crystal & case & theory & remark & reaction energy per molecule relative to the uncoated surface and gas-phase molecules (negative = favorable) [eV] \\
\hline
bare θ-TaN(0001), ending in Ta & ordered monolayer of the amine C6H7N (R-NH2 → RNH2*, R = phenyl), Γ = 3.36 molecules nm⁻², 1/cell & optB88-vdW on rev-vdW-DF2 geometries & not checked against measurements; the uncoated surface has a lower, rebuilt form; a ring has leant over, and binds through its carbons & -2.78 \\